DFT results

r2SCAN+D3(BJ) gives NbSe$_{2}$ (space group P6$_{3}$/mmc) an a of 3.471 angstrom and a cell parameter along the c axis of 25.02 angstrom. As measured, it has a = 3.44, c = 25.24 Å (4H, phase reported at Nb excess x 0.05-0.17).